| crystal | symmetry | system | method | electronic DOS in a window of about ±0.2 eV centered on the Fermi energy [states/eV per atom] |
|---|---|---|---|---|
| Sn | Pa-3, #205 | (1 1 0)-oriented surface, 4.2 Å slab | HSE06 hybrid DFT | 0.520 |